Ga3ScO6 [No. 155] was studied in DFT-PBE, where its maximum phonon frequency at Γ (simulation cell) equals 666.0 cm⁻¹ and its energy relative to the R3 ordering equals 6.180 meV/atom.
Within MACE-MPA-0 (machine-learned potential), BeSiCO [No. 38] is found to have a maximum phonon frequency at Γ (simulation cell) of 845.9 cm⁻¹ and an energy relative to the I212121 ordering of -18.99 meV/atom.
alpha-PbO [No. 129] was studied in vdW-DF2, where its maximum phonon frequency at Γ (simulation cell) equals 365.7 cm⁻¹.
Within GFN1-xTB (tight binding), In4PAs2Sb [No. 38] is found to have a maximum phonon frequency at Γ (simulation cell) of 324.8 cm⁻¹ and an energy relative to the Pmm2 ordering of 5.946 meV/atom.
Within SevenNet-l3i5 (machine-learned potential), LiPdGa2 [No. 221] is found to have a maximum phonon frequency at Γ (simulation cell) of 352.1 cm⁻¹ and an energy relative to the Fm-3m ordering of 37.35 meV/atom.
simple cubic Sn was studied in PET-OMAD-S (machine-learned potential), where its maximum phonon frequency at Γ (simulation cell) equals 120.2 cm⁻¹.
YNbO4 [No. 125] was studied in DFT-PBEsol, where its maximum phonon frequency at Γ (simulation cell) equals 834.6 cm⁻¹.
O'3-NaNiO2 [C2/m] was studied in MACE-MPA-0 (machine-learned potential) (remark: not the ground state), where its maximum phonon frequency at Γ (simulation cell) equals 486.2 cm⁻¹.
Within PET-OMat-S (machine-learned potential), VN [No. 139] (in the unit cell of CrN) is found to have a maximum phonon frequency at Γ (simulation cell) of 534.0 cm⁻¹.
LiPbTiH6 [No. 131] was studied in PET-OMat-S (machine-learned potential), where its maximum phonon frequency at Γ (simulation cell) equals 1886 cm⁻¹ and its energy relative to the F-43m ordering equals 39.93 meV/atom.
InGaSeTe [No. 132] was studied in MACE-MPA-0 (machine-learned potential), where its maximum phonon frequency at Γ (simulation cell) equals 242.4 cm⁻¹ and its energy relative to the Fmmm ordering equals 5.901 meV/atom.
Within PET-OMat-S (machine-learned potential), Fe2SSe [C222] is found to have a maximum phonon frequency at Γ (simulation cell) of 408.6 cm⁻¹.
Within SevenNet-l3i5 (machine-learned potential), a 2D slab of Ga (remark: doubtful) is found to have a maximum phonon frequency at Γ (simulation cell) of 143.8 cm⁻¹.
NaNbO2 [No. 164] was studied in SevenNet-0 (machine-learned potential), where its maximum phonon frequency at Γ (simulation cell) equals 624.5 cm⁻¹ and its energy relative to the P63/mmc ordering equals 532.1 meV/atom.
Ag2GaAlS4 [No. 40] was studied in DFT-PBEsol, where its maximum phonon frequency at Γ (simulation cell) equals 443.5 cm⁻¹ and its energy relative to the I-4 ordering equals 87.41 meV/atom.
Within DFT-PBEsol, GaF3 [R-3c] (on the lattice of AlF3) is found to have a maximum phonon frequency at Γ (simulation cell) of 689.8 cm⁻¹.
Within MACE-MPA-0 (machine-learned potential), B2 MnZn (+1.6% (001) biaxial strain) is found to have a maximum phonon frequency at Γ (simulation cell) of 221.8 cm⁻¹, an E(ε) − E(0) of 0.481 meV/atom and an average in-plane stress (tensile positive) of 0.467 GPa.
Ag2TeO3 [No. 28] was studied in MACE-MPA-0+D3(BJ) (machine-learned potential), where its maximum phonon frequency at Γ (simulation cell) equals 611.7 cm⁻¹.
AgFeO2 [No. 63] (+2% [100] uniaxial strain) was studied in DFT-PBE, where its maximum phonon frequency at Γ (simulation cell) equals 583.7 cm⁻¹, its maximum atom-resolved spin moment equals 3.627 μ_B and its E(ε) − E(0) equals 2.055 meV/atom.
Within MACE-MPA-0 (machine-learned potential), CaCdO2 [No. 51] (in the unit cell of CaPbO2) is found to have a maximum phonon frequency at Γ (simulation cell) of 328.5 cm⁻¹.
Within PET-OMAD-S (machine-learned potential), HgSi4 [No. 69] is found to have a maximum phonon frequency at Γ (simulation cell) of 419.6 cm⁻¹.
Within MEAM (force field), Fe [No. 139] (-2.4% (110) biaxial strain) is found to have a maximum phonon frequency at Γ (simulation cell) of 243.8 cm⁻¹, an E(ε) − E(0) of 2.780 meV/atom and an average in-plane stress (tensile positive) of -1.280 GPa.
rock salt InN [No. 225] was studied in DFT-PBEsol, where its maximum phonon frequency at Γ (simulation cell) equals 478.9 cm⁻¹.
A 2D slab of GeO was studied in PET-OMat-S (machine-learned potential), where its maximum phonon frequency at Γ (simulation cell) equals 532.3 cm⁻¹.